Computed values

We ran MACE-MPA-0 (machine-learned potential) on Pb2SnTiO6 (P4/mmm) (remark: without LO-TO splitting) and found that its ω$_{max}$(Γ) is 704 cm-1.